DFT results

According to r²SCAN, orthorhombic In2SiTe5 (Imm2, orthorhombic) has a shear modulus of 10 GPa and an E-modulus of 27 GPa.
According to r²SCAN, tetragonal Ba2CuO2F2 (I4/mmm, tetragonal) has a shear modulus of 38 GPa and an E-modulus of 100 GPa.
At the r²SCAN level, tetragonal LaNiGa3 (I4mm, tetragonal) shows a shear modulus of 48.2 GPa and an E-modulus of 123 GPa.
According to r²SCAN, tetragonal Th3Sn2C (P4/mbm, tetragonal) (ISPIN = 1) has a shear modulus of 41 GPa and an E-modulus of 107 GPa.
At the GGA-PBE level, T′-Nd2CuO4 shows a shear modulus of 58 GPa and an E-modulus of 153 GPa.
According to r2SCAN+rVV10, orthorhombic Sc2SnF8 (Cmc21, orthorhombic) has a shear modulus of 21 GPa and an E-modulus of 51 GPa.
According to r²SCAN, tetragonal Cs2HgF4 (I4/mmm, tetragonal) has a shear modulus of 11 GPa and an E-modulus of 30 GPa.
According to r2SCAN+rVV10, CuInGeSe4 (I-4) has a shear modulus of 24 GPa and an E-modulus of 60 GPa.
According to r2SCAN+rVV10, rhombohedral KTlBr2 (R-3m, rhombohedral) has a shear modulus of 8 GPa and an E-modulus of 21 GPa.
At the r2SCAN+rVV10 level, tetragonal Li5Yb2Bi2As (I4mm, tetragonal) shows a shear modulus of 30.4 GPa and an E-modulus of 72.3 GPa.
According to r2SCAN+rVV10, cubic Na3VSe4 (I-43m, cubic) has a shear modulus of 4 GPa and an E-modulus of 12 GPa.
At the r²SCAN level, Li2Hf3Os2In2 (I4/mmm) shows a shear modulus of 62 GPa and an E-modulus of 148 GPa.
At the r²SCAN level, Pt5CdAs (P4/mmm) shows a shear modulus of 64 GPa and an E-modulus of 173 GPa.
At the r²SCAN level, Pt2Zn3Al (Cmmm) shows a shear modulus of 48 GPa and an E-modulus of 128 GPa.
At the r2SCAN+rVV10 level, orthorhombic MgGeO2(OH)2 (Fdd2, orthorhombic) shows a shear modulus of 116 GPa and an E-modulus of 283 GPa.
At the r²SCAN level, CsCl-type YbMg shows a shear modulus of 17 GPa and an E-modulus of 42 GPa.